Simulation summary

crystal & symmetry & case & theory & remark & result \\
\hline
WSi2C3 & I-4m2 & - & r2SCAN meta-GGA & - & N(E) within ~0.2 eV of E$_{F}$ 0.519 states/eV per atom \\
Cs$_{3}$SO$_{4}$F & P-43m, #215 & neutral H interstitial ($\mathrm{H_{i}}$), 36-atom simulation cell & WC & - & calculated widest band gap in the vicinity of the Fermi level 2.694 eV; calculated E$_{gap}$ (HOMO-LUMO) 2.694 eV \\
orthorhombic zinc germanium nitride(010) slab & Pna2$_{1}$, #33 & 16.0 Å slab & SevenNet-l3i5+D3(BJ) (machine-learned potential) & - & surface energy γ 2.10 J/m^2 \\
MgLaZnIn$_{2}$(100) slab & I-4m2, #119 & 4.5 Å slab & HSE06 hybrid DFT & - & work function φ 3.58 eV \\
L12 TiRh$_{3}$ & - & Cu at the Rh position ($\mathrm{Cu_{Rh}}$), 16.7% Cu-doped & WC & - & N(E) within ~0.4 eV of E$_{F}$ 0.848 states/eV per atom \\
CdCN$_{2}$ (cadmium cyanamide) & R-3m, #166 & (11-20) facet, 5.3 Å slab & r2SCAN meta-GGA & - & ionization energy 5.11 eV \\
Ca8AuBi5 & I-4 & neutral Bi vacancy (site 1 of 2), 28-atom cell & r2SCAN meta-GGA & doubtful & net spin magnetisation per cell 1 μB \\
Ca2BiF & P21/c & (001) surface, 10.3 Å film & vdW-DF3-opt1 & doubtful: it includes the strain energy of another functional's geometry & surface energy γ 0.43 J/m^2 \\
CrMoFe$_{8}$Rh$_{2}$ & P-4m2, #115 & - & DFT (PBEsol) & doubtful & N(E) within ~0.4 eV of E$_{F}$ 0.982 states/eV per atom; DOS spin polarization near E$_{F}$ 10.73 %; largest on-site spin moment 2.242 μB; mixing energy relative to CrFe$_{4}$Rh and MoFe$_{4}$Rh in the F-43m structure 0.817 meV/atom \\
ordered Mg$_{0.125}$Zn$_{0.875}$S$_{0.625}$Se$_{0.375}$ & Cm, #8 & As at the S position ($\mathrm{As_{S}}$) (site 3 of 5), 1 out of 10 & HSE06 hybrid DFT & - & calculated E$_{gap}$ (HOMO-LUMO) 0.000 eV \\
Sc$_{3}$Cu$_{4}$Ge$_{4}$ & C2/m, #12 & Zr at the Sc position ($\mathrm{Zr_{Sc}}$) (6-fold site), 1 out of 9 & HSE12s & - & N(E) within ~0.4 eV of E$_{F}$ 0.177 states/eV per atom \\
ordered MgSe$_{0.5}$Te$_{0.5}$(11-20) slab & R3m, #160 & 10.9 Å slab & revTPSS & - & electron affinity χ 3.24 eV \\
SrO (strontium oxide) & P6$_{3}$/mmc, #194 & (10-11) facet, 14.9 Å slab & HSE06 hybrid DFT & - & mean NN distance 2.400 Å; extent of the slab's atomic coordinates along the surface normal 13.60 Å; shortest interatomic distance d$_{min}$ 2.278 Å \\
Pt$_{4}$Ag(10-11) slab & R-3m, #166 & 4.8 Å slab & vdW-DF-C09 & - & work function φ 5.78 eV \\
TaRh$_{2}$Al(100) slab & I4/mmm, #139 & 6.1 Å slab & HSE06 hybrid DFT & doubtful & work function φ 4.52 eV \\
PdNi$_{4}$ & - & film with its surfaces parallel to the (100) planes, thickness ≈ 7 Å, indexed as {211} in the underlying cubic cell, Co substituted for the outermost Ni & DFT (PBEsol) & - & work function φ 4.70 eV \\
Pb$_{6}$S$_{5}$Te & C2/m, #12 & - & DFT (PBEsol) & without LO-TO splitting & top zone-centre optical mode 211 cm-1 \\
rock-salt chromium nitride & Fm-3m, #225 & F at the N position ($\mathrm{F_{N}}$), 1 out of 16 & DFT (PBEsol) & not the ground state & lattice parameter a 4.079 Å; average distance from the impurity site to the 6 nearest atoms 2.283 Å; volume change per atom 2.283 % \\
high-pressure clinoenstatite (magnesium metasilicate) & C2/c, #15 & Sb at the Si position ($\mathrm{Sb_{Si}}$), 25% Sb-doped & DD-RSH-CAM & - & calculated E$_{gap}$ (HOMO-LUMO) 3.482 eV; net spin magnetisation per cell 1 μB; largest on-site spin moment 0.321 μB \\
YbPd$_{3}$Pt$_{2}$ & Cmmm, #65 & - & r2SCAN meta-GGA & - & average distance from Pd to its 6 nearest neighbors 2.673 Å \\
ordered HgSe$_{0.25}$S$_{0.25}$Te$_{0.5}$ & C2, #5 & - & DFT-LDA & - & mixing energy relative to Hg$_{2}$SeTe and Hg$_{2}$STe in the I-42d structure 0.341 meV/atom \\
Mn2Co3Si & Cmmm & (010) surface, 6.0 Å film & PBEsol+DMFT & - & calculated bandgap energy 0.00 eV \\
BiSeBr (bismuth selenobromide) & - & neutral Se vacancy ($\mathrm{V_{Se}}$) in a sheet, 36-atom supercell, elemental reference states & HSE06 hybrid DFT & - & formation energy 2.13 eV \\
GeSi$_{3}$C & R-3m, #166 & neutral Si antisite on the C site ($\mathrm{Si_{C}}$), 40-atom supercell, elemental reference states & r2SCAN meta-GGA & - & formation energy -1.91 eV \\
SrPt$_{2}$CuSi$_{2}$(10-10) slab & P-3m1, #164 & 14.4 Å slab & r2SCAN meta-GGA & - & work function φ 4.37 eV \\
ZrPtSi(10-10) slab & P6$_{3}$mc, #186 & 7.3 Å slab & HSE06 hybrid DFT & doubtful: it includes the strain energy of another functional's geometry & surface energy γ 2.32 J/m^2 \\
Ta4CoP & P4/mcc & - & PBEsol+DMFT & - & long-time d-shell moment in the paramagnet (maximum over sites) 0.086 μB; maximum short-time (τ = 0) d-shell moment 1.448 μB \\
FrCdP & P4/nmm, #129 & - & r2SCAN meta-GGA & - & calculated bandgap energy 0.70 eV \\
Mg$_{2}$RhAu$_{4}$ & I4/mmm, #139 & neutral Rh vacancy ($\mathrm{V_{Rh}}$), 28-atom simulation cell & r2SCAN meta-GGA & - & N(E) within ~0.4 eV of E$_{F}$ 0.317 states/eV per atom \\
Cr$_{4}$AlTe$_{8}$ & F-43m, #216 & - & r2SCAN meta-GGA & - & calculated bandgap energy 0.00 eV \\
Zn5S3Se2 & Imm2 & (100) surface, 5.8 Å film & HSE06 hybrid DFT & - & calculated bandgap energy 3.26 eV \\
Zr$_{2}$Sn$_{3}$S$_{7}$Se$_{3}$ & Cm, #8 & two-dimensional structure, 1-layer & HSE06+D3 & - & electron affinity χ 5.11 eV \\